Calculations on the aqueous equilibrium [Ru(C2H3O2)(H2O)5]⁺ + C2H3O2⁻ ⇌ [Ru(C2H3O2)2(H2O)4] + H2O (ligand, in any protonation state: acetate) with PBE0-D3(BJ)/SMD//B3LYP-D4 with 12 explicit outer waters (remark: the same calculation in ωB97M-V/SMD missed its lab check; the method's mean absolute error on like measurements is 3.3 log units) yield a log K for binding at 25 °C of 4.5.
With ωB97M-V/C-PCM//B3LYP-D4 with no outer waters, we obtain for the aqueous equilibrium [Au(SO4)(H2O)]⁻ + SO4²⁻ ⇌ [Au(SO4)2]³⁻ + H2O (ligand, in any protonation state: sulfate) (remark: the same calculation in ωB97M-V/SMD missed its lab check) a log K for binding at 25 °C of 8.6.
Calculations on C₆H₅N₃ binding to [Hg(H₂O)₆]²⁺ in water (giving [Hg(C₆H₅N₃)(H₂O)₅]²⁺ + H₂O) (ligand, in any protonation state: benzotriazole) with ωB97M-V/C-PCM//B3LYP-D4 with no outer waters (remark: the same calculation in ωB97M-V/SMD missed its lab check) yield a log K for binding at 25 °C of 3.1.
Calculations on the reaction [Cu(C₅H₇O₂)(H₂O)₄]⁺ + C₅H₇O₂⁻ ⇌ [Cu(C₅H₇O₂)₂(H₂O)₂] + 2 H₂O in aqueous solution (ligand, in any protonation state: acetylacetonate) with ωB97M-V/SMD//B3LYP-D4 with no outer waters (remark: this method missed its lab check; the method's mean absolute error on like measurements is 9.3 log units) yield a log K for binding at 25 °C of 14.0 and a standard Gibbs free energy of reaction at 25 °C of -79.7 kJ/mol.
Calculations on the aqueous complexation reaction [Rh(H₂O)₆]³⁺ + C₂H₂N₃⁻ = [Rh(C₂H₃N₃)(OH)(H₂O)₄]²⁺ + H₂O (ligand, in any protonation state: 1,2,4-triazole) with ωB97M-V/SMD//B3LYP-D4 with no outer waters (remark: this method missed its lab check; the method's mean absolute error on like measurements is 9.3 log units) yield a log K for binding at 25 °C of 27.8 and a standard Gibbs free energy of reaction at 25 °C of -158.6 kJ/mol.
Calculations on the aqueous equilibrium [Ce(C₃H₂O₄)₂(H₂O)₄]⁻ + C₃H₂O₄²⁻ ⇌ [Ce(C₃H₂O₄)₃(H₂O)₂]³⁻ + 2 H₂O (ligand, in any protonation state: malonate) with ωB97M-V/C-PCM//B3LYP-D4 with no outer waters (remark: the same calculation in ωB97M-V/SMD missed its lab check) yield a log K for binding at 25 °C of 11.5.
Calculations on the aqueous equilibrium [Au(CH2N5)(H2O)] + CH2N5⁻ ⇌ [Au(CH2N5)2]⁻ + H2O (ligand, in any protonation state: 5-aminotetrazolate) with PBE0-D3(BJ)/SMD//B3LYP-D4 with 12 explicit outer waters (remark: the same calculation in ωB97M-V/SMD missed its lab check; the method's mean absolute error on like measurements is 3.3 log units) yield a log K for binding at 25 °C of 6.7.
Calculations on the aqueous equilibrium [Ir(H2O)6]³⁺ + C3H3N2⁻ ⇌ [Ir(C3H4N2)(OH)(H2O)4]²⁺ + H2O (ligand, in any protonation state: pyrazole) with PBE0-D3(BJ)/SMD//B3LYP-D4 with 12 explicit outer waters (remark: the same calculation in ωB97M-V/SMD missed its lab check; the method's mean absolute error on like measurements is 3.3 log units; a structure keeps a stray imaginary mode) yield a log K for binding at 25 °C of 21.6.
With r²SCAN-D4/SMD//B3LYP-D4 with no outer waters, we obtain for the aqueous equilibrium [Pb(C2H4NO2)(H2O)3]⁺ + C2H4NO2⁻ ⇌ [Pb(C2H4NO2)2] + 3 H2O (ligand, in any protonation state: glycinate) (remark: the same calculation in ωB97M-V/SMD missed its lab check; the method's mean absolute error on like measurements is 10.1 log units) a log K for binding at 25 °C of 10.1.
With LC-ωPBE-D3(BJ)/SMD//B3LYP-D4 with no outer waters, we obtain for the ligand substitution [Pb(H₃SiO₄)(H₂O)₃]⁺ + H₃SiO₄⁻ → [Pb(H₃SiO₄)₂(H₂O)₂] + H₂O in aqueous solution (ligand, in any protonation state: silicate) (remark: the same calculation in ωB97M-V/SMD missed its lab check; the method's mean absolute error on like measurements is 10.4 log units) a log K for binding at 25 °C of 9.1.